Simulation summary

Calculations on MgZn3O4 (magnesium zinc oxide) (#65) (-2.4% uniaxial strain along [100]) with DFT-r2SCAN yield a longest distance from O to its first shell of neighbours of 2.190 Å and a mean transverse strain of 0.732 %.
Calculations on NO2 (P-1) (at 8 GPa) with HSE06+D3 yield a longest distance from O to its first shell of neighbours of 1.186 Å and a change in volume of -26.32 %.
Calculations on Pb2HfTiO6 (Imm2) (at 12 GPa) with DFT-PBEsol yield a longest distance from O to its first shell of neighbours of 2.066 Å and a change in volume of -8.358 %.
With DFT-r2SCAN, we obtain for KAuO2 (potassium gold oxide) (#63) (-1.5% biaxial strain in the (001) plane) a longest distance from O to its first shell of neighbours of 2.010 Å and a strain normal to the (001) plane of 0.432 %.
With r2SCAN+rVV10, we obtain for MoO3-II (#11) (+1.5% uniaxial strain along [001]) a longest distance from O to its first shell of neighbours of 1.937 Å and a mean transverse strain of -0.152 %.
Calculations on monoclinic HfO2 (#14) (+2% uniaxial strain along [001]) with DFT-r2SCAN yield a longest distance from O to its first shell of neighbours of 2.267 Å and a mean transverse strain of -0.472 %.
Calculations on Ba2SrO3 (barium strontium oxide) (#63) (at 4.5 GPa) with DFT-r2SCAN yield a longest distance from O to its first shell of neighbours of 2.754 Å and a change in volume of -5.065 %.
Calculations on paramontroseite VO2 (+1.2% biaxial strain in the (010) plane) with DFT-r2SCAN yield a longest distance from O to its first shell of neighbours of 2.092 Å and a strain normal to the (010) plane of -0.216 %.